Calculated properties

Task: estimate the HSE06 result for an added S atom (bonded to 2 Si at 2.10 Å with an angle of 108°; 2.1 Å into the amorphous SiO2 from the interface) at an N dangling bond (backed by two Si) with S in place of the N (charge 0; 2.1 Å into the amorphous SiO2 from the interface) in a stack of nitrided SiO2 on Si(001) (remark: one small model of the interface).
Answer: intrinsic-atomic-orbital (IAO) charge of S (ground state) -0.45 e